formula & system & functional & remark & result \\
\hline
slab of Al₀.₂₅Ga₀.₇₅N with Si₃N₄-covered polar faces & N dangling bond (backed by two Al and one Ga) (charge 0; spin moment 1 μB; 1.0 Å into the Al0.25Ga0.75N from the interface at the N face (000-1) of Al0.25Ga0.75N; nearest its centre are N at 0.0 Å, Al at 1.9 Å and Al at 1.9 Å) in a stack & PBEsol on HSE06 geometries & atoms' shifts narrowly missed their lab check; one small model of the interface & initial-state N 1s BE shift due to the defect for the atom with the lower of 2 distinct values 3.1 Å from its center -0.07 eV; initial-state N 1s core-level shift (CLS) in binding energy due to the defect for a single atom at 3.1 Å from its centre (higher in value of 2 inequivalent sites there) 0.17 eV; mean initial-state N 1s core-electron binding energy shift (ΔCEBE) induced by the defect on 4 atoms lying 3.2 Å from its centre -0.10 eV; initial-state N 1s binding energy shift due to the defect, for a single atom 3.4 Å from the defect centre 0.17 eV \\
monoclinic HfO₂(010) slab contacted on both sides by TiN(001), with a surplus of 3.7 O atoms nm⁻² & Ti vacancy (4.2 Å into the electrode from the electrode's outer plane; nearest its centre are N at 2.2 Å, N at 2.2 Å and N at 2.2 Å) in a stack & PBEsol on r2SCAN geometries & atoms' shifts narrowly missed their lab check; one small model of the interface & change in N 1s binding energy on introducing the defect (initial-state model, 5-atom average for the lower-valued of 2 kinds of site 2.2 Å from the defect centre) -0.51 eV; initial-state N 1s core-level shift (CLS) in binding energy due to the defect for a single atom at 2.2 Å from its centre (higher in value of 2 inequivalent sites there) -0.40 eV; mean initial-state Ti 2p core-electron binding energy shift (ΔCEBE) induced by the defect on 2 atoms lying 2.8 Å from its centre 0.08 eV; change in Ti 2p binding energy on introducing the defect (initial-state model, 4-atom average for the lower-valued of 2 kinds of site 2.9 Å from the defect centre) -0.02 eV; defect-induced initial-state Ti 2p binding-energy shift averaged over 4 atoms 2.9 Å from the defect center (higher-valued of 2 site types at that distance) 0.03 eV; initial-state Ti 2p binding energy shift due to the defect, for a single atom 3.0 Å from the defect centre 0.04 eV \\
Al₂O₃/GaN(0001) & interstitial H (charge -1; 2.7 Å into the GaN from the interface at the Ga face (0001) of GaN; nearest its centre are H at 0.0 Å, Ga at 1.8 Å and Ga at 1.9 Å) in a stack & PBEsol on HSE06 geometries & atoms' shifts narrowly missed their lab check; one small model of the interface; the glass has partly ordered & defect-induced initial-state N 1s binding-energy shift averaged over 2 atoms 2.4 Å from the defect center (higher-valued of 2 site types at that distance) -0.66 eV; initial-state Ga 2p binding energy shift due to the defect, for a single atom 2.4 Å from the defect centre -0.34 eV; initial-state Ga 2p binding energy shift due to the defect, for a single atom 2.5 Å from the defect centre -0.35 eV; initial-state Ga 2p binding energy shift due to the defect, for a single atom 2.6 Å from the defect centre -0.35 eV; initial-state Ga 2p binding energy shift due to the defect, for a single atom 3.7 Å from the defect centre -0.41 eV; mean initial-state Ga 2p core-electron binding energy shift (ΔCEBE) induced by the defect on 2 atoms lying 3.8 Å from its centre -0.38 eV \\